Calculated properties

With r²SCAN, we obtain for paracostibite (CoSbS) (temperature: 900, carriers: electrons, doping: 19) an n-type power factor anisotropy at 900 K (AMSET, best-axis peak over worst-axis value at the same doping) of 1.3, a zT_max (n-type, 900 K, assumed κ_lat) of 1.79, an electron deformation potential of 2.2 eV, a clamped-ion permittivity ε∞ used for AMSET transport calculations of 21.0, a static dielectric constant εs (AMSET input) of 26.4 and a ħω_po of 30 meV. With r²SCAN, we obtain for orthorhombic TlCuHfS3 in Cmcm (temperature: 900, carriers: electrons, doping: 19) an n-type power factor anisotropy at 900 K (AMSET, best-axis peak over worst-axis value at the same doping) of 76.1, a zT_max (n-type, 900 K, assumed κ_lat) of 0.79, an electron deformation potential of 1.5 eV, a clamped-ion permittivity ε∞ used for AMSET transport calculations of 8.7, a static dielectric constant εs (AMSET input) of 34.9 and a ħω_po of 23 meV.